{"compound": "RhPdCuAl", "space_group": "F-43m, No. 216", "system": "neutral Al(Rh), vs. pure elements, 32 atoms/cell", "method": "r²SCAN+SOC", "formation energy [eV]": 0.97}
{"compound": "Hf3AuGa3", "space_group": "C2/m", "method": "DFT-PBEsol", "formation energy [eV per atom]": -0.53}
{"compound": "Rb2KAs", "space_group": "P63/mmc", "method": "DFT-PBEsol", "density of states within about 0.2 eV of the Fermi level [states/eV per atom]": 0.583, "shear modulus (Hill average) [GPa]": 6.57, "Young's modulus (Hill average) [GPa]": 16.88, "elastic constant C11 [GPa]": 23.08, "elastic constant C12 [GPa]": 10.81, "elastic constant C13 [GPa]": 5.71}
{"compound": "Y4RuCu2Zn", "space_group": "R-3m", "method": "MACE-MPA-0 (machine-learned potential)", "lowest optical phonon at the zone centre (negative if imaginary) [cm⁻¹]": 69.33}
{"compound": "RhAsS(010) slab", "space_group": "Pca21, No. 29", "system": "d_slab = 17.3 Å", "method": "PET-OMat-S+D3(BJ) (machine-learned potential)", "surface energy [J/m²]": 1.78}
{"compound": "Co3Sn4", "space_group": "R-3m", "method": "PET-OMat-S (machine-learned potential)", "remark": "without LO-TO splitting", "highest zone-center phonon [cm⁻¹]": 202}
{"compound": "Co3Si", "space_group": "P63/mmc", "system": "Sb substituting for Co, 1 in 18", "method": "DFT-HSE06", "density of states within about 0.4 eV of the Fermi level [states/eV per atom]": 0.419}
{"compound": "CaGe2P2", "space_group": "R-3m, No. 166", "system": "Sb(Ge), 1 of 14 replaced", "method": "r²SCAN+rVV10", "lattice constant a [Å]": 3.840, "lattice constant c [Å]": 24.39, "mean distance from the doped site to its 3 nearest neighbours [Å]": 2.616, "change in volume per atom [%]": 1.700}
{"compound": "ScPd2Sn", "system": "(10-10) film, about 12 Å thick (on the ordered crystal's own axes)", "method": "v2-sregTM", "work function [eV]": 3.87}
{"compound": "Cs2TlMnCl6", "space_group": "Fm-3m, No. 225", "system": "neutral Va(Cl), vs. pure elements, 40 atoms/cell", "method": "DFT (LDA)", "remark": "doubtful: it includes the strain energy of another functional's geometry", "formation energy [eV]": 1.66}
{"compound": "AuCu2Sn3", "space_group": "P63/mmc", "system": "In substituting for Sn (next to 3 Au and 3 Cu), 1 in 18", "method": "DFT-PBEsol", "density of states within about 0.4 eV of the Fermi level [states/eV per atom]": 0.327}
{"compound": "MgSc4Ir2Cu", "space_group": "R-3m, No. 166", "system": "neutral Va(Cu), 32-atom host supercell", "method": "HISS", "density of states within about 0.4 eV of the Fermi level [states/eV per atom]": 0.523}
{"compound": "MoVSeTe3", "space_group": "C2/m, No. 12", "system": "sheet, 2-layer stack", "method": "r²SCAN+rVV10", "density of states within about 0.2 eV of the Fermi level [states/eV per atom]": 0.608}
{"compound": "WNb6", "space_group": "C2/m, No. 12", "method": "DFT-r2SCAN", "lattice constant a [Å]": 18.91, "lattice constant b [Å]": 4.653, "lattice constant c [Å]": 2.816, "density [g/cm³]": 9.992, "mean distance to the nearest neighbour [Å]": 2.798, "β of the conventional cell [°]": 96.01}
{"compound": "ordered Cr3Sn0.25Si0.75", "space_group": "Fm-3, No. 202", "method": "r²SCAN+rVV10", "theoretical band gap [eV]": 0.00}
{"compound": "Mg2V2O7", "space_group": "C2/c, No. 15", "method": "DFT-r2SCAN", "theoretical widest gap near the Fermi level [eV]": 3.511, "theoretical gap between filled and empty levels [eV]": 3.511}